{"compound": "cubic Ti-Co-Cu-In compound Ti2Co3CuIn2", "space_group": "Pn-3m", "method": "r2SCAN", "volume [A^3/atom]": 14}
{"compound": "hexagonal molybdenum gallium carbide Mo3GaC2", "space_group": "P6_3/mmc", "method": "r2SCAN", "volume [A^3/atom]": 12}
{"compound": "MgCoS2", "space_group": "P21/m", "method": "r²SCAN+rVV10", "volume [A^3/atom]": 16}
{"compound": "tetragonal Be4As2Te", "space_group": "P4_2/nmc", "method": "r²SCAN+rVV10", "volume [A^3/atom]": 17}